Calculated properties

trigonal NbVC (#156) was studied in r²SCAN, where its volume equals 12.5 Å³ per atom. orthorhombic ScBa₂Cu₃O₇ (#47) was studied in MACE-MPA-0 (machine-learned potential), where its volume equals 13.4 Å³ per atom. Within PET-OMat-S+D3(BJ) (machine-learned potential), CdI2-type hafnium disulfide (ε_[112̄0] = +2%, uniaxial) is found to have an energy relative to the unstrained cell of 3.432 meV/atom and a uniaxial stress, positive in tension of 2.529 GPa. Within r²SCAN, orthorhombic Pd₄Sn₂Si₃ (#38) is found to have a volume of 19.6 Å³ per atom. monoclinic AgAlTe₂O₈ (#13) was studied in r²SCAN, where its volume equals 11.6 Å³ per atom. Within r²SCAN, Ge3SiO8 (C2) (-1% biaxial strain in the (001) plane) is found to have a longest distance from Si to its first shell of neighbours of 1.623 Å and a strain normal to the (001) plane of 0.393 %. Within GGA-PBEsol, hexagonal Ba₂H₃NO₆ (#189) is found to have a hole mass (harmonic mean over directions) of 1.273 m_e. hexagonal FeTaP₂Cl₂ (#187) was studied in GGA-PBE, where its density of states within about 0.2 eV of the Fermi level equals 0.423 states/eV per atom, its spin polarisation near the Fermi level equals 15.68 % and its largest spin moment on one atom equals 0.726 μB. Within DFT-LDA, rhombohedral ordered Cd₀.₅Zn₀.₅SnO₃ (#146) (uniaxial ε_[112̄0] = -1.5%, ε⊥ = 0) is found to have an energy relative to the unstrained cell of 2.553 meV/atom and a uniaxial stress, positive in tension of -4.639 GPa. Within r²SCAN, L12 hafnium trialuminide is found to have a Poisson's ratio (Hill average) of 0.238, a longitudinal speed of sound in a polycrystal of 5.744 km/s, a transverse speed of sound in a polycrystal of 3.367 km/s and an elastic Debye temperature of 434.6 K. Within GGA-PBE, tetragonal FePt₂Ni (#123) (uniaxial ε_[001] = +2%, ε⊥ = 0) is found to have a density of states within about 0.2 eV of the Fermi level of 0.766 states/eV per atom, a mean Fermi velocity of 3.721 10⁵ m/s, a spin polarisation near the Fermi level of -53.61 % and a largest spin moment on one atom of 3.147 μB. NiAs-type CrSb (P63/mmc) (spins alternating (10-10) planes) was studied in GGA-PBEsol, where its density of states within about 0.4 eV of the Fermi level equals 0.729 states/eV per atom, its largest spin moment on one atom equals 2.663 μB and its energy relative to the ferromagnetic start equals 101.6 meV per Cr atom. Experimentally, CrSb (P63/mmc) has an ordered moment of 2.7 μB (for Cr, 298 K, neutron diffraction). tetragonal CsPbBr₂Cl (#123) (+2% biaxial strain parallel to (110)) was studied in DFT-LDA, where its lattice constant a equals 5.792 Å, its lattice constant c equals 5.621 Å, its density equals 4.719 g/cm³, its mean distance to the nearest neighbour equals 3.085 Å, its shortest distance from Cs to its first shell of neighbours equals 4.011 Å and its longest distance from Cs to its first shell of neighbours equals 4.178 Å. Within PET-OMat-S+D3(BJ) (machine-learned potential), trigonal ordered GaSb₀.₅As₀.₅ (#156) (ordered, space group P3m1, 12% unlike pairs) is found to have an energy of formation of -0.15 eV per atom. Within optB86b-vdW, MoH (P42/mmc) (on the lattice of TiH) is found to have a density of states within about 0.2 eV of the Fermi level of 0.684 states/eV per atom and a mean Fermi velocity of 4.321 10⁵ m/s. A two-dimensional crystal of LuNaAsCl was studied in r2SCAN+D4 (remark: doubtful), where its electron affinity equals 4.07 eV. tetragonal Fe₂RhPd (#123) was studied in GGA-PBE (remark: not the ground state), where its density equals 9.798 g/cm³, its mean distance to the nearest neighbour equals 2.643 Å, its lattice constant a equals 2.724 Å, its lattice constant c equals 7.332 Å and its mean distance from the Rh site to its 12 nearest neighbours equals 2.659 Å. orthorhombic Pb₂BiTaO₆ (#25) was studied in PBE0@PBE, where its theoretical band gap equals 3.03 eV. orthorhombic LiAuB₂C₂ (#44) was studied in GGA-PBEsol, where its density of states within about 0.4 eV of the Fermi level equals 0.136 states/eV per atom. rhombohedral ordered In₀.₅GaAl₀.₅O₃ (#146) (+3% biaxial strain parallel to (0001)) was studied in HSE06@PBE, where its theoretical smallest direct gap equals 3.544 eV. Within rev-vdW-DF2, Li2TaNbO6 (R3) (at 5 GPa) is found to have a theoretical smallest direct gap of 4.107 eV. Within GGA-PBEsol, trigonal Mg₃CdZn₂O₆ (#156) is found to have an energy of formation of -1.99 eV per atom. La2CuIn (P4/mmm) was studied in GGA-PBE, where its volume equals 27.7 Å³ per atom. cubic Ta (tantalum) (#229) was studied in TPSS, where its bulk modulus equals 209 GPa. In experiments on it, the bulk modulus is 200 GPa (300 K).